DFT results

We ran r2SCAN+U fit to orders on MnO (P42/mnm) (transition: Néel) and found that its Curie-Weiss temperature by the fit to orders is -780 K. As measured, MnO (fcc, Fm-3m) has a Curie-Weiss temperature of -610 K.